Computed values

| Compound | Space group | System | Theory | Remark | Result |
|---|---|---|---|---|---|
| ordered Cd0.2Zn0.8O | I-4m2 | - | r2SCAN | - | enthalpy of formation -1.52 eV atom⁻¹ |
| F5 K2 Na1 O1 V1 | I4mm | - | harmonic phonons (r²SCAN+U, with PBEsol+U's Born charges) | - | softest zone-centre optic mode frequency (r²SCAN+U, negative when imaginary) 23 1/cm; ω_max(Γ) (r2SCAN+U, no LO-TO splitting) 938 1/cm; lowest phonon frequency at cell-doubling wave vectors (r2SCAN+U, negative if imaginary) 31 1/cm; largest imaginary phonon frequency (r2SCAN+U, reported as negative, 0 if none) 0 1/cm; highest lattice vibrational frequency from r2SCAN with a Hubbard U correction 983 1/cm; mean phonon wavenumber at the r²SCAN+U level 256 1/cm |
| Er1 Ho6 S8 | Fm-3m | - | r2SCAN | - | enthalpy of formation -2.35 eV atom⁻¹ |
| SrZn4O5 | P3m1 | - | r2SCAN | - | enthalpy of formation -1.75 eV atom⁻¹ |
| C1 N3 Zr4 | R-3m | - | PBEsol | - | lowest principal resistivity ρ_min at 300 K (phonon scattering only) 13.10 uOhm cm; ratio of the largest to the smallest principal resistivity 1.26; electron-phonon resistivity at 77 K in the Ziman approximation 1.07 uOhm cm; phonon-limited temperature coefficient of resistivity α (300 K) 0.450 % per K; τ_Drude(300 K) 7.1 fs; ħω_p (PBEsol) 6.98 eV |
| ordered CdTe0.125Se0.875 | F-43m | - | HSE06 | - | enthalpy of formation -0.73 eV atom⁻¹ |
| In2GeTe | I-42d | - | HSE06+D3 | - | enthalpy of formation -0.15 eV atom⁻¹ |
| Al1 Fe3 Tb2 | P2_1 | - | r2SCAN | - | B_0 78 GPa |
| MgCdSe2 | Pna21 | temperature: 300 | r²SCAN+rVV10 | - | phonon thermal conductivity along the c axis at 300 K from r2SCAN Boltzmann transport calculations 4.79 W/mK |
| HgGa4As4Se | R3m | - | strained cells' levels (r²SCAN, without spin-orbit coupling) | - | electron deformation potential 8.0 eV |
| Mn4Ta2O9 | P-3c1 | - | Meep, on r²SCAN+U with the gap of HSE06 | - | extinction ratio of the wire grid at 193 nm 20.9 dB; transmission of the wire grid at 193 nm 33 % |
| Ca1 Cu2 S2 | P-3m1 | - | r2SCAN | - | crystal density 4.50 g/cm^3; energy above the convex hull of competing phases 17 meV atom⁻¹; E_coh 4.25 eV atom⁻¹ |
| Cu1 Ga1 Te4 Zn2 | I-42m | - | HSEsol | - | ε_∞ 8.43; lowest zone-center optical phonon frequency 58 1/cm; ω_max(Γ) with LO–TO splitting 223 1/cm |
| DyO(NO3) | Aem2 | (100) surface | r2SCAN | 4f levels left out | ionization potential 8.30 eV |
| Fe3 Ge1 Zr2 (0001) surface | P6_3/mmc | - | r2SCAN | - | work function Φ 3.64 eV |
| Ba1 Ge2 In2 (10-11) surface | P-3m1 | - | r²SCAN+rVV10 | - | E_surf 0.57 J m-2 |
| orthorhombic dicalcium stannide (210) surface | - | - | r2SCAN | - | E_surf 0.73 J m-2 |
| La2 Pb1 Te4 | C2/m | - | r²SCAN+rVV10 | - | enthalpy of formation -1.37 eV atom⁻¹ |
| Au3 Nb1 | P4/mmm | - | r²SCAN+rVV10 | - | enthalpy of formation -0.13 eV atom⁻¹ |
| magnesium orthovanadate (Mg3V2O8) | Cmce | - | Boltzmann equation in r²SCAN | - | wave-like tunneling fraction of the lattice thermal conductivity at 300 K from the Boltzmann transport equation with r2SCAN 6.22 %; max-to-min anisotropy ratio of the phonon thermal conductivity at 300 K from r²SCAN BTE calculations 1.22; r2SCAN BTE phonon thermal conductivity κ_ph in the direction of poorest heat conduction at 300 K 8.65 W/mK; mean relative phonon linewidth at 300 K (BTE, r2SCAN) 1.43 %; average lattice thermal conductivity at 300 K (r2SCAN) 9.5 W/mK |
| ordered InAs0.25P0.75 | Amm2 | - | at 0 K, r²SCAN+rVV10 | - | largest clamped electro-optic coefficient 3.09 pm/V; clamped n³r along the optimal direction 101.2 pm/V; maximum clamped n³r/ε (ε along the applied field) 7.70 pm/V |
| SiTeS | Pbam | - | HSE06 | - | computed smallest valence-to-conduction band separation at the same k-point 2.89 eV; crystal density 2.71 g/cm^3; energy above the convex hull of competing phases 24 meV atom⁻¹ |
| Pd5InAs | P4/mmm | - | r2SCAN | - | phonon-limited resistivity at 300 K along the most conductive direction (r2SCAN, with any spin-orbit correction) 9.75 uOhm cm |
| K1 P3 Zn4 | R-3m | - | strained cells' levels (r²SCAN, without spin-orbit coupling) | - | electron deformation potential 4.2 eV |
| BeAl2SiN4 | I-42m | (102) surface | r²SCAN+rVV10 | - | E_surf 2.80 J m-2 |
| Sb8Se3 | R-3m | - | HSE06 | - | computed band gap 0.00 eV |
| S5 Sc6 | C2/m | - | r2SCAN | - | clean-limit London penetration depth (r2SCAN, with any spin-orbit correction) 94 nm; coherence length ξ of the defect-free superconductor from r2SCAN, with any correction for spin-orbit interaction 2047 nm; λ_ep⟨(ħω)²⟩ in r²SCAN, including any correction for spin–orbit coupling 234 meV²; ω_ln 21.5 meV |
| Li2 Mg15 Sr2 | R-3m | - | r2SCAN | - | enthalpy of formation -0.04 eV atom⁻¹ |
| RaCaCu2O4 | P4/mmm | - | r²SCAN+U | - | enthalpy of formation -1.88 eV atom⁻¹ |
| Ge1 O4 Ti1 | Cmmm | - | r²SCAN+U+rVV10 | - | enthalpy of formation -2.61 eV atom⁻¹ |
| Ba1 Br1 H1 S1 | P6_3mc | - | r²SCAN+rVV10 | - | net magnetic moment μ 0.00 μB/atom |
| Co1 Ni1 O12 V4 | C2 | - | r²SCAN+U | - | computed smallest valence-to-conduction band separation at the same k-point 2.44 eV |